W (110), bare, reaction MoCl5 → MoCl4* + Cl* at a full inhibitor layer of butyl(dimethylamino)dimethylsilane (bound by SiMe2(nBu)(NMe2) → SiC8H20N* + ½ H2; 2.0 per nm²), less one molecule per cell,, in-plane cell area 1.48 nm², pressure of the gas 10 Pa
functional: transition-state theory on optB88-vdW//r2SCAN+rVV10
remark: not checked against measurements; from a constrained structure, not a true saddle; its electronic state is in doubt; other bonds change too; the product can fall back, so it assumes a further step that takes 1 s; with estimated vibrations
log10 of the net rate per site in s⁻¹, ignoring competing reactions (250 °C): 0.6
log10 of the net rate per site in s⁻¹, ignoring competing reactions (400 °C): 0.6
log10 of the net rate per site in s⁻¹, ignoring competing reactions (550 °C): 0.7

gas-phase dissociation Si(nPr)Cl2 → Si(nPr)Cl + Cl
functional: PBE0-D3(BJ)//ωB97X-D3(BJ)
remark: not checked against measurements
bond dissociation energy at 0 K: 3.57 eV

bilayer of MoSSe (S-Mo-Se from the bottom) on MoSe2 in AbA AcA stacking, stacking sequence read from the bottom up, capital letters denote anions, lattice-matched by strain
functional: optB86b-vdW
remark: not checked against measurements; sensitive to the choice of valence shells
energy relative to AbA BaB stacking: 72.23 meV per unit cell
interlayer spacing between the facing atomic planes: 3.669 Å

perovskite CaTiO3 with 3 Y for Ca and 3 Al for Ti in 8 formula units, one quasi-random cell, stress-free, space group P1
functional: DFT (LDA)
remark: not checked against measurements
calculated band gap: 2.41 eV

slab of Si(110) whose top-layer atoms are each capped with one H, etch step (*Si)SiF3 + H2O(g) → *SiH + SiF3(OH)(g) (H2O breaking the last Si-Si back bond; once the site has reacted with 2 HF), A_cell = 1.25 nm²
functional: rev-vdW-DF2//r2SCAN+rVV10
remark: not checked against measurements
adsorption energy before reaction (negative if bound): -0.15 eV

rutile magnesium fluoride (P42/mnm), magnesium-site lanthanum (LaMg), Δμ_i = 0 for all elements, relative to the elemental phases
functional: r2SCAN with HSE06 band edges
remark: not converged with the cell's size; not checked against measurements
formation energy with Fermi level in mid gap: -0.91 eV
most stable charge with Fermi level in mid gap: 1 e

amorphous In-Ga-Zn oxide (In:Ga:Zn = 2:1:1), O atom (neighbours Ga at 1.84 Å (which has 4 O), Zn at 2.19 Å (4 O), In at 2.26 Å (5 O), In at 2.35 Å (5 O); 2.91 Å from the defect) at an O vacancy (charge 0; the missing O was bonded to 2 In, 1 Ga and 1 Zn; nearest metals Ga at 1.7 Å, In at 2.0 Å, In at 2.2 Å, Zn at 2.2 Å and Zn at 3.1 Å), 1 eV broadening, energy scale calibrated to ZnO's measured peak
functional: r2SCAN with a full core hole
remark: not checked against measurements; a learned potential made the glass; it may ionize in a larger cell
peak cross-section of the O K-edge absorption (1st of 2 peaks): 1.13 Mb
peak cross-section of the O K-edge absorption (2nd of 2 peaks): 0.71 Mb

amorphous multicomponent oxide with In, Ga and Zn cations in a mole ratio of 5:1:6, O atom (bonded to 3 In and 1 Ga; to 2 In and 1 Ga without the defect; 3.19 Å from the defect) at an O vacancy (charge +2; the missing O was bonded to 1 In, 1 Ga and 1 Zn; nearest metals Zn at 2.4 Å, Ga at 2.7 Å, In at 2.8 Å, Zn at 3.2 Å and Zn at 3.3 Å)
functional: DFT-r2SCAN
remark: not checked against measurements; a learned potential made the glass; without the cell's charged background, about 0.2 eV higher per unit of positive charge; with the core hole its sign may differ
initial-state O 1s binding-energy shift (relative to its element's mean in the defect-free film): 0.10 eV
initial-state O 1s binding-energy shift (relative to the same atom without the defect): 0.21 eV

amorphous In-Ga-O with In:Ga = 2:1, Ga atom (bonded to 4 O; 3.37 Å from the defect) at an O vacancy (charge 0; the missing O was bonded to 3 In and 1 Ga; nearest metals In at 1.7 Å, In at 2.0 Å, Ga at 2.2 Å, In at 2.7 Å and Ga at 3.3 Å)
functional: HSE06 on r2SCAN geometries
remark: such values missed their lab check; a learned potential made the glass; includes a lasting rearrangement of the glass
quadrupole coupling C_Q of ⁷¹Ga: 26.9 MHz

amorphous In-Ga-O with In:Ga = 1:1, O atom (neighbours Ga at 1.84 Å (which has 4 O), In at 2.02 Å (3 O), In at 2.25 Å (5 O); 4.25 Å from the defect) at interstitial H (charge 0; as a hydroxyl; nearest metals Ga at 2.4 Å, Ga at 2.6 Å, In at 2.7 Å, In at 2.8 Å and Ga at 2.8 Å)
functional: LAK on r2SCAN geometries
remark: a learned potential made the glass; this form is never the stable one in HSE06
net s spin on the atom (in its PAW sphere): 0.005 electrons
net p spin on the atom (in its PAW sphere): 0.052 electrons

amorphous In-Ga-Zn oxide (In:Ga:Zn = 1:3:6), O atom (bonded to 4 Zn; 3.72 Å from the defect) at interstitial H (charge -1; as a hydroxyl; nearest metals Zn at 2.4 Å, Zn at 2.4 Å, In at 2.6 Å, Zn at 2.7 Å and Zn at 2.7 Å)
functional: DFT-r2SCAN
remark: such values missed their lab check; a learned potential made the glass; metals trap two of the electrons, and in HSE06 such forms are almost never as stable as charge +1
quadrupole coupling C_Q of ¹⁷O: 2.79 MHz
field-gradient asymmetry η: 0.09

HCN adsorbed on Si-terminated TiSi(210) (axes b < c < a)
functional: r2SCAN+rVV10//rev-vdW-DF2
remark: the same calculation in rev-vdW-DF2 missed its lab check on binding energies
harmonic free energy of adsorption at 10 Pa (200 °C): -0.66 eV
harmonic free energy of adsorption at 10 Pa (300 °C): -0.40 eV
harmonic free energy of adsorption at 10 Pa (400 °C): -0.14 eV

[Ta(H2PO2)(OH)4(H2O)] in aqueous solution, octahedral, singlet, ligand bound by 1 O; ligand, in any protonation state: hypophosphite
functional: ωB97M-V/SMD//B3LYP-D4 with no outer waters
HOMO energy: -10.602 eV
LUMO energy (may be a diffuse state): 0.762 eV
continuum solvation energy: -111.4 kJ/mol
dipole moment: 3.21 D

Sb in place of one Pd atom 3.9 Å below the Pd(100) surface
functional: BEEF-vdW on rescaled rev-vdW-DF2 geometries
remark: the same calculation in rev-vdW-DF2 missed its lab check on pure metals
substitution energy (Sb taken from gaseous SbH3 minus 3/2 H2, Pd returned to solid Pd): -3.37 eV

amorphous SiBCN with 8 at.% H (Si28B24N54C8H10 model), one triplet O2 molecule, lowest-energy site in one cell, centered 3 Å from the nearest atom of the pristine glass, shortest contact O–H 2.60 Å
functional: r2SCAN+rVV10
remark: not checked against measurements; the glass is a bond-switching model; the search can miss sites where the gas takes an electron or reacts
solution energy (from the free gas, negative if bound): -0.38 eV
zero-point correction to the solution energy: 0.02 eV

polar orthorhombic (Pca21) HfO2 with Gd on 3.12% of the cation sites, Sc on 3.12% of the cation sites and compensating vacancies on 1.56% of the O sites, stress-free, one quasi-random Hf30GdScO63 cell
functional: r2SCAN+rVV10
mean static permittivity (at fixed strain): 20.9
static permittivity along the long axis a (at fixed strain): 18.6
static permittivity along b (at fixed strain): 22.3
static permittivity along the polar axis c (at fixed strain): 21.7

reaction AlH2(iPr-amd)* → AlH2* + iPr-amd* on Al/Co-terminated CoAl(110), iPr-amd: N,N'-diisopropylacetamidinate
functional: RPBE//rev-vdW-DF2
remark: this method puts whole depositions too far uphill
reaction energy (each species adsorbed separately): 2.19 eV

free-standing (211) slab of antipolar orthorhombic (Pbca) HfO2 with 2 cation layers, pristine surface, indexed using lattice parameters 10.0, 5.2 and 5.0 Å
functional: PBEsol on r2SCAN+rVV10 geometries
remark: not checked against measurements
surface energy (mean of both faces): 1.30 J/m²
energy relative to the bulk monoclinic (P21/c) phase: 946.7 meV per cation
energy of the crystal that it was cut from relative to the bulk monoclinic (P21/c) phase: 42.3 meV per cation
magnitude of the difference between its faces' vacuum levels: 0.00 eV

amorphous multicomponent oxide with In, Ga and Zn cations in a mole ratio of 5:1:3, O atom (bonded to 2 In and 2 Zn; 3.30 Å from the defect) at an O vacancy (charge +2; the missing O was bonded to 2 In and 1 Zn; nearest metals Zn at 2.2 Å, In at 2.3 Å, In at 2.7 Å, Zn at 3.2 Å and In at 3.3 Å)
functional: DFT-r2SCAN
remark: such values missed their lab check; a learned potential made the glass
quadrupole coupling C_Q of ¹⁷O: 5.32 MHz
field-gradient asymmetry η: 0.06

Co(CH3)Cl* fragmentation step giving CoCl* + CH3* on an Co(0001) slab
functional: rev-vdW-DF2
remark: this method missed its lab check
activation barrier from the adsorbed reactant: 0.46 eV

β-Si3N4(0001) substrate with reactive-site densities of 6.0 NH2/nm² and 6.0 NH/nm², reaction N-H* + N-SiH3* → (N)2SiH2* + H2 (later ligand exchange; following N-H* + SiH3(NiPr2) → N-SiH3* + HNiPr2; the grafted Si is bonded to one NH of the surface), in-plane supercell area 1.50 nm²
functional: r2SCAN+rVV10
H-H distance at the transition state (a bond that the reaction forms): 0.85 Å
Si-N distance at the transition state (a bond that the reaction forms): 1.91 Å
H-N distance at the transition state (a bond that the reaction forms): 1.01 Å
N-H distance at the transition state (a bond that the reaction breaks, shorter of two): 1.51 Å
N-H distance at the transition state (a bond that the reaction breaks, longer of two): 2.61 Å
Si-H distance at the transition state (a bond that the reaction breaks): 1.73 Å

an isolated pair of neutral C and Se atoms, lowest electronic state found
functional: scalar-relativistic r2SCAN
highest occupied orbital energy (0.4 Å apart): -2.62 eV
highest occupied orbital energy (0.45 Å apart): -2.88 eV
highest occupied orbital energy (0.5 Å apart): -2.02 eV
highest occupied orbital energy (0.6 Å apart): -2.26 eV
highest occupied orbital energy (0.7 Å apart): -2.58 eV
highest occupied orbital energy (0.8 Å apart): -3.08 eV

reaction Ti(CH3)(Cp)* → Ti(Cp)* + CH3* on Si-terminated C54-TiSi2(111)
functional: optB88-vdW//rev-vdW-DF2
remark: the same calculation in rev-vdW-DF2 missed its lab check
activation barrier from the adsorbed reactant: 0.13 eV

dissociative electron ionisation of an isolated TiCl4(OH2) molecule into TiCl4⁺, neutral H2O and 2 outgoing electrons
functional: r2SCAN-D4//ωB97X-D3(BJ)
remark: not checked against measurements
thermochemical threshold energy at 0 K: 11.43 eV

antiparallel bilayer of WS2 sliding from AbA BaB to AbA CbC stacking, stacking sequence read from the bottom up, capital letters denote anions
functional: DFT (LDA)
remark: not checked against measurements; the LDA lacks long-range dispersion
interlayer binding energy (in AbA BaB stacking): 12.75 meV/Å²

the gas-phase ion-pair formation e⁻ + CHFI2 → CHI2⁺ + F⁻ + e⁻
functional: r2SCAN-D4//ωB97X-D3(BJ)
remark: not checked against measurements
thermochemical threshold energy at 0 K: 8.83 eV

isolated neutral Pd–Bi atom pair, lowest electronic state found, classical scattering, repulsive part of the potential, vs. center-of-mass energy
functional: scalar-relativistic LDA
remark: not checked against measurements
momentum-transfer cross section (at 100 eV): 5.71 Å²
momentum-transfer cross section (at 300 eV): 3.80 Å²
momentum-transfer cross section (at 1000 eV): 2.19 Å²
momentum-transfer cross section (at 3000 eV): 1.23 Å²

SiHCl3 on hydroxylated bixbyite Y2O3(111) with 3.1 bridging OH per nm², adsorbed as the whole molecule, 0.52 per square nanometre
functional: r2SCAN+rVV10
remark: at best metastable, as a reacted form is lower in r2SCAN+rVV10
deformation energy of the surface: 1.52 eV
deformation energy of the adsorbate: 3.47 eV
interaction energy of the deformed adsorbate and surface: -7.22 eV
nonlocal dispersion term of the adsorption energy: -0.40 eV
zero-point energy change on adsorption: 0.02 eV
highest harmonic wavenumber of the adsorbate: 2285 cm-1

wz-ZnO with Mg on 25% of all cation sites, ordered into alternate cation layers along c, Zn36Mg12O48 cell at its equilibrium lattice parameters
functional: DFT-HSE06
remark: not checked against measurements
static permittivity perpendicular to c (at fixed strain): 7.36
static permittivity along c (at fixed strain): 8.20

Si-terminated PtSi(011) slab (axes b < a < c) carrying adsorbed SiClF3
functional: optB88-vdW//rev-vdW-DF2
remark: the same calculation in rev-vdW-DF2 missed its lab check
adsorption energy (negative if bound): -0.37 eV
formation energy (against HF(g), SiH4(g), HCl(g) and H2(g)): -5.19 eV

loss of one O atom from adsorbed CH3CCC(CH3)O to the Al/Ni-terminated NiAl(110) surface, leaving CH3CCCCH3* and O*
functional: RPBE//rev-vdW-DF2
activation barrier from the adsorbed reactant: 1.11 eV
energy of the transition state relative to the gas-phase reactant: -0.15 eV

wet-etch step in which HF and H3O⁺ in water jointly break the Si-O bond of the SiO2 cluster model SiF3-OSiF3, associative reaction path, 1 M etchant as a preformed complex, 3 added explicit waters
functional: r2SCAN-D4/SMD//B3LYP-D4
remark: this method missed its lab check
Gibbs energy of the product complex relative to the separated reactants (25 °C): 30.9 kJ/mol